crystal	space group	system	theory	remark	result
SiH2CH3(ads) → CH3(ads) + SiH2(ads) on RhSi(011) with Si termination, MnP structure type, axes b < a < c	-	-	r2SCAN+rVV10//rev-vdW-DF2	the same calculation in rev-vdW-DF2 missed its lab check	activation barrier relative to the adsorbed reactant 0.80 eV
rock-salt magnesia	-	O-site C, charge +2, spin 1, about C2v symmetry, nucleus: C with 1 O at 1.39 Å and 4 Mg at 2.10 to 2.30 Å, part of the defect and with the most spin	r2SCAN on HSE06 geometries	this charge is never the stable one; in a test radical the isotropic part was over 25% off the all-electron value	¹³C Fermi contact term a 105 MHz; dipolar part of the ¹³C hyperfine interaction, (A∥ − A_iso)/2 -37.9 MHz
unmodified HfO2(-111) in the monoclinic phase	-	ordered monolayer of the sulfonic acid C18H38O3S (R-SO3H → RSO3* + H*, R = octadecyl, H* on a surface anion), 2.29 molecules per nm², 1 per cell	r2SCAN+rVV10 on rev-vdW-DF2 geometries	this kind of calculation missed its lab check; such changes were mostly too negative	surface-dipole contribution to the work function change on coating (vacuum-level step, no band bending) -1.29 eV
Re(0001) with 1.0 Br per nm² on its terrace	-	etch step *ReBr + *Br → ReBr2(g) (the Re is an adatom, and takes Br from the terrace), 1.05 nm² cell	r2SCAN+rVV10	not checked against measurements; a higher saddle may lie on the way	kinetic barrier 0.79 eV; reverse barrier from the adsorbed products 0.52 eV
decomposition of HfHN* into HfH* and N* over Hf/N-terminated HfN(100)	-	-	optB88-vdW//rev-vdW-DF2	this method puts whole depositions too far uphill; the program warned about an electronic state	ΔE_rxn (species adsorbed separately) 2.80 eV
ruthenium metal (Ru)	P6_3/mmc	self-supporting film (orientation (0001), thickness 0.64 nm), 3 atomic layers, 300 K, current along [1-100]	PBEsol on rescaled r2SCAN geometries	not checked against measurements	Sharvin conductance per width GSh/W at a Fermi-level offset of -0.2 eV 11.7 G₀/nm; Sharvin conductance per width GSh/W at a Fermi-level offset of -0.1 eV 12.5 G₀/nm; Sharvin conductance per width GSh/W at a Fermi-level offset of +0.1 eV 13.5 G₀/nm; Sharvin conductance per width GSh/W at a Fermi-level offset of +0.2 eV 13.9 G₀/nm
bare W(110) versus amorphous Si3N4 with 4.3 NH2 and 4.3 NH per nm²	-	initial uptake of bis(cyclopentadienyl)dimethylhafnium after the inhibitor acetylacetone (enol) (100 Pa; a layer with a one-molecule gap in each cell wherever it stays), precursor at 10 Pa	transition-state theory on rev-vdW-DF2//r2SCAN+rVV10 (no better than guessing on published processes)	this method missed its lab check on sticking probabilities; first steps on ideal surfaces, not a film's selectivity; one patch of a glass that a learned potential made; the slab has a lower form; this approach missed its lab check on selectivity; uptake on W(110) is rough	orders of magnitude by which uptake on W(110) is faster than on Si3N4 at 150 °C 9.5
amorphous In-Ga-Zn oxide (In:Ga:Zn = 4:2:3)	-	Zn atom (bonded to 5 O; 3.67 Å from the defect) at an O vacancy holding one H (charge +1; as H on metal; the missing O was bonded to 1 In, 1 Ga and 2 Zn; nearest metals Zn at 1.9 Å, Zn at 2.0 Å, Ga at 2.9 Å, Ga at 3.0 Å and In at 3.7 Å)	HSE06 on r2SCAN geometries	such values missed their lab check; a learned potential made the glass; includes a lasting rearrangement of the glass	electric quadrupole interaction constant C_Q(⁶⁷Zn) -6.4 MHz